DFT results

Within HSE06, a complex of an Al vacancy and B at the Al position in aluminum nitride (AlN) (in its lowest form at each charge) (remark: not checked against measurements) is found to have a lowest principal value of the elastic dipole (positive if it expands the crystal) (charge -1, Fermi level at the valence band top) of -17.2 eV, a middle principal value of the elastic dipole (positive if it expands the crystal) (charge -1, Fermi level at the valence band top) of -5.4 eV and a highest principal value of the elastic dipole (positive if it expands the crystal) (charge -1, Fermi level at the valence band top) of -0.8 eV.
Within r²SCAN, a complex of a Si vacancy and P at the Si position in 4H-silicon carbide (in the lowest form on its migration path) (remark: a rival form or path lies close; not checked against measurements) is found to have a lowest principal value of the elastic dipole (positive if it expands the crystal) (charge +1, Fermi level at the valence band top) of -32.8 eV, a middle principal value of the elastic dipole (positive if it expands the crystal) (charge +1, Fermi level at the valence band top) of -4.6 eV and a highest principal value of the elastic dipole (positive if it expands the crystal) (charge +1, Fermi level at the valence band top) of -1.8 eV.
Within r²SCAN, a vacancy of O next to a vacancy of Zn in InGaZnO4 (P2/m) (with its cations ordered, in its lowest form at each charge) (remark: not checked against measurements) is found to have a lowest principal value of the elastic dipole (positive if it expands the crystal) (charge +2, Fermi level at the valence band top) of -4.7 eV, a middle principal value of the elastic dipole (positive if it expands the crystal) (charge +2, Fermi level at the valence band top) of 4.7 eV and a highest principal value of the elastic dipole (positive if it expands the crystal) (charge +2, Fermi level at the valence band top) of 9.8 eV.
Within HSEsol, a complex of an O vacancy and B at the Si position in zircon-type hafnium silicate (in its lowest form at each charge) (remark: not checked against measurements) is found to have a lowest principal value of the elastic dipole (positive if it expands the crystal) (charge +1, Fermi level at the valence band top) of -12.5 eV, a middle principal value of the elastic dipole (positive if it expands the crystal) (charge +1, Fermi level at the valence band top) of -11.1 eV and a highest principal value of the elastic dipole (positive if it expands the crystal) (charge +1, Fermi level at the valence band top) of -0.5 eV.
As on Al's site in alpha-Al2O3 (R-3c) (in its lowest form at each charge) was studied in HSE06 (remark: not checked against measurements), where its lowest principal value of the elastic dipole (positive if it expands the crystal) (charge +2, Fermi level at the valence band top) equals -1.6 eV, its middle principal value of the elastic dipole (positive if it expands the crystal) (charge +2, Fermi level at the valence band top) equals -1.6 eV and its highest principal value of the elastic dipole (positive if it expands the crystal) (charge +2, Fermi level at the valence band top) equals 14.7 eV.
Within HSE06, Cr at the Hf position in monoclinic hafnium oxide (in its lowest form at each charge) (remark: the supercell may bias an open shell's anisotropy; not checked against measurements) is found to have a lowest principal value of the elastic dipole (positive if it expands the crystal) (charge -2, Fermi level at the valence band top) of -0.3 eV, a middle principal value of the elastic dipole (positive if it expands the crystal) (charge -2, Fermi level at the valence band top) of 5.3 eV and a highest principal value of the elastic dipole (positive if it expands the crystal) (charge -2, Fermi level at the valence band top) of 11.3 eV.
Within DD-r2SCAN, an Al-vacancy complex in silicon (Si) (in the lowest form on its migration path) (remark: the same calculation in r2SCAN missed its lab check) is found to have a lowest principal value of the elastic dipole (positive if it expands the crystal) (charge 0) of -21.6 eV, a middle principal value of the elastic dipole (positive if it expands the crystal) (charge 0) of -10.4 eV and a highest principal value of the elastic dipole (positive if it expands the crystal) (charge 0) of -4.7 eV.
Li on Ga's site next to Li on Ga's site in beta-Ga2O3 (C2/m) (in its lowest form at each charge) was studied in DD-r2SCAN (remark: not checked against measurements), where its lowest principal value of the elastic dipole (positive if it expands the crystal) (charge 0) equals -5.9 eV, its middle principal value of the elastic dipole (positive if it expands the crystal) (charge 0) equals 5.0 eV and its highest principal value of the elastic dipole (positive if it expands the crystal) (charge 0) equals 20.1 eV.